PBE run on HfZr₂O₆ [I4/mmm], under 6 GPa finished: V/N = 10.8 A^3/atom
r2SCAN run on SiSn [P3m1] finished: shear modulus (VRH average) = 42.01 GPa, VRH Young's modulus = 103.2 GPa, elastic stiffness c11 = 126.2 GPa, elastic stiffness c12 = 35.97 GPa, elastic stiffness c13 = 27.55 GPa
PBE run on Na2Au2PbGe [Cm], +4.5% biaxial strain in the (001) plane finished: V/N = 24.7 A^3/atom
RPBE run on Li [Im3̄m] finished: compression modulus = 13 GPa [experiment: bulk modulus = 11.6 GPa (isothermal)]
PBEsol run on Y₆ScInN₈ [R3̄m], ε_biax = -1% in the (101̄0) plane finished: V/N = 13.5 A^3/atom
PET-OMat-S+D3(BJ) (machine-learned potential) run on Ga₃PAs₂ [Cc], +2.25% biaxial strain in (010), no Poisson relaxation finished: energy difference ΔE with respect to the unstrained lattice = 11.55 meV per atom, mean biaxial stress (tension positive) = 3.546 GPa
rev-vdW-DF2 run on GeS, two-dimensional (2D) nanosheet, constrained to the GeSe lattice finished: ionization energy = 5.41 eV
HSE06@PBE run on HfZrS4 [Pmmn] finished: calculated bandgap = 1.73 eV
LDA run on NbOCl₃ [P4₂/mnm] finished: electron band mass = 0.98 m_e
PBEsol run on SnHfO₄ [Cmmm] finished: shear modulus (VRH average) = 96.16 GPa, VRH Young's modulus = 249.8 GPa
optB86b-vdW run on Al₂TeSe [R3m] finished: lowest ω_opt(Γ) (< 0 if imaginary) = 54.57 cm-1
GFN1-xTB (tight binding) run on TiMoS₂Se₂ [P3m1], ε_biax = +3% in the (0001) plane (remark: doubtful: it relaxed to a cell whose proportions differ from the given one's by over 8%) finished: V/N = 19.6 A^3/atom
SevenNet-l3i5 (machine-learned potential) run on Zr₂Ta₃NbN₆ [P6̄m2] finished: enthalpy of formation = -1.31 eV per atom
revPBE+D3(BJ) run on Mg₂Sb [I4/mmm] finished: D(E) averaged from about 0.2 eV below to about 0.2 eV above EF = 0.274 states/eV per atom
HSE06@PBE run on Pb₂P₂O₇ [P2₁/c], ε_biax = +4.5% in the (001) plane finished: calculated bandgap = 5.21 eV
r2SCAN run on InBN₂ [Cm], under uniaxial strain of +3% in the [010] direction finished: V/N = 11.5 A^3/atom
GFN1-xTB (tight binding) run on SnSi₅C₆ [P3m1], under uniaxial strain of -1.5% in the [0001] direction finished: energy difference ΔE with respect to the unstrained lattice = 3.288 meV per atom, longitudinal stress in uniaxial tension (+) or compression (−) = -6.103 GPa
r2SCAN run on H₁₂CuGeN₂O₆ [P1̄] finished: magnetic moment = 0.05 μ_B/atom
HSE06+D3(BJ) run on SrCuF₃ [P2/m] finished: calculated bandgap = 4.00 eV
CHGNet 0.3.0 (machine-learned potential) run on WGe₂ [I4/mmm], ε_biax = +0.5% in the (100) plane finished: lowest ω_opt(Γ) (< 0 if imaginary) = 72.36 cm-1
rev-vdW-DF2 run on VSnPtSe₆ [P3m1], ε_biax = +2% in the (0001) plane finished: strain perpendicular to the (0001) plane = -2.573 %
TPSS run on Ag₂Te [Cmce] finished: D(E) averaged from about 0.2 eV below to about 0.2 eV above EF = 0.095 states/eV per atom
PBE run on Al₃GaSe₆ [R3] finished: elastic stiffness c13 = 39.03 GPa, elastic stiffness c33 = 128.8 GPa, elastic stiffness c44 = 25.79 GPa, ν (Hill average) = 0.303, vL (polycrystal) = 4.852 km/s, polycrystalline shear wave velocity = 2.581 km/s
PBEsol run on Cu₆AlGa [Pmm2] finished: maximum distance from Cu to its first-shell neighbors = 2.589 Å